At the r2SCAN level, the (11-20) CsClF<sub>6</sub> surface in R-3, no. 148 (3.9 Å thick layer) shows an ionization energy of 8.03 eV. According to r2SCAN, Cu<sub>3</sub>CaS<sub>3</sub> in R-3, no. 148 has a cell parameter a of 6.606 Å and a lattice parameter c of 19.87 Å. At the rVV10 level, a neutral Li interstitial in Hg2TeBr3 in P21/c (24-atom cell) shows a net spin magnetic moment per cell of 1 μB and a largest local magnetic moment (spin contribution) of 0.277 μB. At the MACE-MPA-0 (machine-learned potential) level, CdGeTeO<sub>6</sub> in P312, no. 149 (remark: without LO-TO splitting) shows a highest-frequency Γ mode without LO–TO splitting of 675 1/cm. When bulk GeO2 (rutile, P42/mnm) is measured, the band gap is 4.6 eV. At the HSE06@PBE level, the (100) surface of rutile GeO2 in P42/mnm (11.1 Å film) shows a theoretical energy gap of 3.91 eV. At the PBEsol level, HfRh3TiY in I4/mmm, No. 139 shows an E<sub>f</sub> of -0.80 eV/atom. At the LDA level, a N substitutional on O (site 2 of 2) in Sn<sub>2</sub>CaO<sub>3</sub> in Pnma, no. 62 (doped with 4.17% nitrogen) shows a net spin magnetic moment per cell of 1 μB and a largest local magnetic moment (spin contribution) of 0.498 μB. According to r2SCAN, a Ca substitutional on Na in WNiLaNaO<sub>6</sub> in P2<sub>1</sub>/m, no. 11 (1-in-4 replacement) has a net spin magnetic moment per cell of 7 μB and a largest local magnetic moment (spin contribution) of 1.600 μB. According to HSE06, the (11-20) CuNiTa surface in P-6m2, no. 187 (10.3 Å thick layer) has a theoretical energy gap of 0.00 eV. At the PBEsol level, a neutral Li vacancy in Li6PO5Cl in F-43m (52-atom cell) shows a net spin magnetic moment per cell of 1 μB and a largest local magnetic moment (spin contribution) of 0.462 μB. At the r2SCAN+D3(BJ)-ATM level, the (10-10) surface of Cu5In in P-62m (7.9 Å film) shows a surface formation energy of 1.87 J/m^2. According to r2SCAN, a neutral Zn vacancy in Al<sub>6</sub>Zn<sub>2</sub>Fe in P-62m, no. 189 (27-atom simulation cell) has a DOS within ~0.4 eV of E<sub>F</sub> of 0.446 states/eV per atom. According to PBEsol, NbTa<sub>2</sub>P in Cmcm, no. 63 has an E<sub>f</sub> of -0.66 eV/atom. According to PET-OMAD-S (machine-learned potential), a Ga substitutional on Al in AlCuAg<sub>2</sub> in P4mm, no. 99 (1-in-8 replacement) (remark: doubtful: it relaxed to a cell whose proportions differ from the given one's by over 8%) has a substitution energy of 0.29 eV. According to HSE06, a neutral S-on-Se antisite in ordered ScSe<sub>0.25</sub>S<sub>0.75</sub> in Cmmm, no. 65 (32-atom host supercell, chemical potentials taken from the elemental phases) (remark: doubtful: it includes the strain energy of another functional's geometry) has a defect formation energy of -0.39 eV. According to rev-vdW-DF2, a (100)-oriented slab of TaTiSi (film thickness ~11 Å, plane indexed on the ordered lattice, Hf replacing the outermost Ti atoms) has a WF of 4.28 eV. According to WC, the (101) La<sub>4</sub>Ba<sub>2</sub>Sb<sub>3</sub>O<sub>2</sub> surface in I4/mmm, no. 139 (4.8 Å thick layer) has a DOS within ~0.2 eV of E<sub>F</sub> of 1.085 states/eV per atom. At the r2SCAN-L level, a nanosheet of ordered WS<sub>1.5</sub>Te<sub>0.5</sub> in C2/m, no. 12 (1-layer) (remark: doubtful: it includes the strain energy of another functional's geometry) shows an E<sub>f</sub> of -0.66 eV/atom. At the r2SCAN level, TaMo2Si2C5 in P3m1 shows a DOS within ~0.4 eV of E<sub>F</sub> of 0.473 states/eV per atom. According to PET-OMAD-S (machine-learned potential), a neutral Zr vacancy (14-fold site) in ScZr4N in P-1 (36-atom cell, from the pure elements) has a defect formation energy of 3.32 eV. At the BEEF-vdW level, the (11-20) SrGeF<sub>6</sub> surface in R-3m, no. 166 (7.1 Å thick layer) (remark: doubtful: it includes the strain energy of another functional's geometry) shows a surface formation energy of 0.21 J/m^2. At the HSE06 level, the (101) Cu<sub>3</sub>AgPd<sub>2</sub> surface in P4/mmm, no. 123 (11.4 Å thick layer) shows a theoretical energy gap of 0.00 eV. According to HSE06, TiCeGe in I4/mmm, no. 139 (remark: doubtful: it includes the strain energy of another functional's geometry) has an E<sub>f</sub> of -0.95 eV/atom. At the MS1 level, VAgF<sub>6</sub> in C2/m, no. 12 (remark: doubtful: it includes the strain energy of another functional's geometry) shows an E<sub>f</sub> of -2.31 eV/atom.